First-principles data

orthorhombic perovskite GaO$_3$Y (001) surface, 10.5 Å thick film
functional: DFT-LDA
remark: doubtful: it includes the strain energy of another functional's geometry
surface energy per unit area: 1.74 J m-2

tetragonal Hf$_3$Se$_2$ [I4/mmm], ultrathin sheet, 1 monolayer
functional: HSE06+D3(BJ)
remark: doubtful: it includes the strain energy of another functional's geometry
formation energy from the elements: -0.94 eV per atom